* AuICl6 in P-1: r2SCAN+rVV10 electron mass (at 12° from [111]) 0.79 m_e, electron mass (at 21° from [1−11]) 1.9 m_e, electron mass (at 20° from [110]) 6.2 m_e
* C11H11F2NO3 in P21: r2SCAN+rVV10 electron mass (at 4° from the normal to the bc plane) 5.6 m_e, electron mass (along b) 9.9 m_e, electron mass (at 4° from c) 22 m_e
* Mg2TiRh3 in Cmmm: r2SCAN states at the Fermi level 0.32 per eV per atom
* TaMo5 in Cmmm: r2SCAN (remark: metallic, and in good metals electrons carry most of the heat) electronic thermal conductivity by Wiedemann Franz at 300 K 120 W/(m K), bulk over shear modulus 2.17, longitudinal sound speed 6.08 km/s, transverse sound speed 3.25 km/s, mean sound speed 3.63 km/s, Debye temperature 429 K, minimum lattice thermal conductivity 1.1 W/(m K)